formula	system	method	remark	oxygen–carbon bond length [angstrom]	O–Zn bond length to the surface [angstrom]	height h above the top non-H atom of the adsorbate-free slab [angstrom]
bare a-InGaZnO$_4$	O atom (bonded to C, and to Zn of the surface) of intact adsorbed CoCp(CO)2, at a coverage of 0.86/nm²	r2SCAN+rVV10	one small patch, and a learned potential made the glass; a bond of the surface opens	1.27	2.02	0.0